[mBEEF] MgIn₂ZrN₄ (I4̄2m): formation enthalpy = -0.72 eV per atom